Co2SnSi2 (P-3m1) / PBEsol / elastic constant C33: 351.6 GPa / elastic constant C44: 60.84 GPa / Poisson's ratio (Voigt–Reuss–Hill average): 0.358 / longitudinal sound velocity vl (polycrystalline): 5.684 km s⁻¹ / transverse sound velocity vt of the polycrystalline aggregate: 2.676 km s⁻¹ / Debye characteristic temperature from elastic data: 374.2 K
Hf1 Mn1 Pt2 (No. 139) / HSE06 / ΔEf: -1.02 eV atom⁻¹